First-principles data

Compound, Symmetry, System, Method, Heat of formation [eV atom⁻¹]
AgIn0.733Rh0.267O2, #166, randomly mixed alloy, DFT-r2SCAN, -1.10